Simulation summary

Ba3NbAs3O (Pnma, no. 62)
functional: r²SCAN
computed least direct gap: 1.37 eV